First-principles data

With r2SCAN, we obtain for lead cadmium selenide (Pb3CdSe4) (I4/mmm, tetragonal) (at p = 4 GPa) a ΔV/V of -6.236 %.